Calculations on Mg4Pd3In (P4/mmm) with WC yield a theoretical bandgap of 0.00 eV.